Simulation summary

| formula | case | functional | remark | E(segregated defect) − E(same defect in bulk Si) [eV] |
|---|---|---|---|---|
| diffusion of the pair of substitutional Ge and a vacancy on Si sites along the Σ5 (310)[001] symmetric tilt grain boundary in diamond-cubic Si | charge 0 | r²SCAN | not checked against measurements; not relaxed in its magnetic state | -1.66 |